DFT results

[r2SCAN with half a core hole] amorphous InGaZnO4, O atom (neighbours Zn at 1.94 Å (which has 4 O), In at 2.07 Å (6 O), In at 2.18 Å (6 O), In at 2.34 Å (6 O); 3.59 Å from the defect) at an O vacancy (charge +2; the missing O was bonded to 2 Ga and 1 Zn; nearest metals Zn at 1.9 Å, Ga at 2.1 Å, Ga at 2.7 Å, In at 3.6 Å and Ga at 3.8 Å), 1 eV broadening applied, energy calibrant: measured ZnO peak (remark: such values missed their lab check; a learned potential made the glass; includes a lasting rearrangement of the glass): onset of the O K-edge absorption (where the cross-section reaches 0.25 Mb) = 531.55 eV, centroid of the O K-edge absorption (over 528 to 548 eV) = 538.80 eV, peak energy of the O K-edge absorption (1st of 3 peaks) = 533.6 eV, peak energy of the O K-edge absorption (2nd of 3 peaks) = 537.4 eV, peak energy of the O K-edge absorption (3rd of 3 peaks) = 540.3 eV